{"formula": "Ta11W3Pt2Se2", "sg": "P4mm", "case": "wavelength: 633, thickness: 10", "xc": "r2SCAN+rVV10", "−ε1/ε2 at 633 nm": 0.00}